Computed values

We ran DFT-HSE06 on an O vacancy adjacent to the Si(001)/SiO2 interface in model 3 (5.7 Å into the amorphous SiO2 from interface 1, total charge 0, reaction: Si-Si + NH3 → Si-NH2 + H-Si) (remark: one path at one site in one model; an end point may not be fully relaxed; may include a change elsewhere in the stack; not checked against measurements) and found that its ETS − EIS is 0.96 eV, its activation energy for the reverse reaction, Ea,r is 2.20 eV and its reaction energy, ΔE is -1.24 eV.